Calculated properties

Calculations on PbHgS2 (space group R3m, no. 160) with LDA yield a hole effective mass mh* harmonically averaged over directions of 0.640 m_0.

With PBEsol, we obtain for Cd2Ga2O5 (space group P-3m1, no. 164) a calculated lowest direct band-gap energy E_dir of 0.798 eV.

With MACE-MPA-0 (machine-learned potential), we obtain for BaB2S4 (space group Cc, no. 9) (biaxially strained by +2.4% in the (100) plane) a total energy per atom referenced to zero strain of 4.398 meV atom⁻¹ and a mean in-plane normal stress in the tension-positive convention of 1.287 GPa.

Calculations on ordered ZnS0.5Se0.5 (space group R3m, no. 160) ([1-100] axis strained uniaxially by +1.5%) with PBE yield an average transverse strain of -0.418 %.